With r²SCAN, we obtain for Sc2TcO5 (space group P1) a density ρ of 4.69 g/cm3, a formation energy ΔEcp relative to the most competing phases of 59 meV/atom and a cohesion energy of 6.54 eV per atom.
With r2SCAN+rVV10, we obtain for TiVO3 (space group R-3) a density ρ of 4.78 g/cm3, a formation energy ΔEcp relative to the most competing phases of -36 meV/atom and a cohesion energy of 6.72 eV per atom.
Calculations on the hafnium tantalum vanadium oxide HfTa4VO3 (space group Pmmn, no. 59) with GGA-PBE yield a density ρ of 12.74 g/cm3, a formation energy ΔEcp relative to the most competing phases of 212 meV/atom, a cohesion energy of 7.37 eV per atom and a density of states at the Fermi level of 0.54 per eV per atom.
With r2SCAN+rVV10, we obtain for SrIBr (space group Pnma, no. 62) a density ρ of 4.93 g/cm3, a formation energy ΔEcp relative to the most competing phases of -16 meV/atom and a cohesion energy of 3.84 eV per atom.
With r2SCAN+rVV10, we obtain for GeCl (space group P-3m1, no. 164) a density ρ of 3.21 g/cm3, a formation energy ΔEcp relative to the most competing phases of 53 meV/atom and a cohesion energy of 3.36 eV per atom.
With r²SCAN, we obtain for the sodium sulfide Na2S (space group C2/c, no. 15) a density ρ of 1.89 g/cm3 and a cohesion energy of 2.88 eV per atom. As measured, Na2S (Fm-3m) has a density of 1.856 g/cm³ (293 K). As measured, Na2S (antifluorite, Fm-3m) has a cohesive energy of 207.4 kcal/mol, or 2.998 eV per atom.
With GGA-PBE, we obtain for the uranium tantalum silicide UTa5Si3 (space group Fmmm, no. 69) a density ρ of 13.27 g/cm3, a formation energy ΔEcp relative to the most competing phases of 119 meV/atom, a cohesion energy of 7.16 eV per atom and a density of states at the Fermi level of 1.00 per eV per atom.
With GGA-PBE, we obtain for clinosafflorite (CoAs2) a density ρ of 7.38 g/cm3, a formation energy ΔEcp relative to the most competing phases of -26 meV/atom and a cohesion energy of 3.97 eV per atom. Experimentally, CoAs2 (P21/c) has a density of 7.2 g/cm³.